First-principles data

Task: estimate the PBE+D3(BJ) result for a substitutional phosphorus impurity at the selenium site in TaPt2S4Se2 in P-3m1 (1 out of 8).
Answer: density of states within about 0.4 eV of the Fermi energy 0.332 states/eV per atom

Q: What does DFT-PBEsol give for a (11-20)-oriented surface of ordered GaP0.5As0.5 in P3m1 (7.8 Å thick)?
A: The surface energy γ is 0.7 J m⁻².

Task: estimate the DFT-PBE result for a (11-20)-oriented surface of ordered PbS0.5Se0.5 in R-3m (10.8 Å thick).
Answer: ⟨dNN⟩ 2.899 Å, vertical distance between the film's topmost and bottommost nuclei 8.671 Å and shortest interatomic distance 2.823 Å

Q: What does DFT-r2SCAN give for a (0 0 1)-oriented surface of CoCu intermetallic in P2/m (12.1 Å thick)?
A: The density of states within about 0.2 eV of the Fermi energy is 0.495 states/eV per atom, the spin polarization P close to the Fermi level is -39.27 % and the largest local magnetic moment (spin contribution) is 1.948 μB.

Task: estimate the DFT-PBE result for a substitutional arsenic impurity at the selenium site (next to 3 Bi) in a sheet of Bi3SbSe3Te3 (1 out of 6).
Answer: substitutional energy 1.5 eV

Task: estimate the DFT-PBE result for CsPbICl2 in P4/mmm.
Answer: V/N 43 Å^3/atom

In the lab, Cu2O (Pn-3m) shows an electron affinity of 3.1 eV (approximate value).
Q: What does DFT-r2SCAN give for a (1 1 1)-oriented surface of cuprite Cu2O (9.8 Å thick)?
A: The conduction band minimum below the vacuum level is 4.1 eV.

Q: What does DFT-PBE give for a (110)-cut slab of MoNiSi (molybdenum nickel silicide) (~10 Å thick, indexed on the ordered crystal's axes, outermost Mo replaced by Nb)?
A: The density of states within about 0.2 eV of the Fermi energy is 0.908 states/eV per atom, the spin polarization P close to the Fermi level is 18.17 % and the largest local magnetic moment (spin contribution) is 0.660 μB.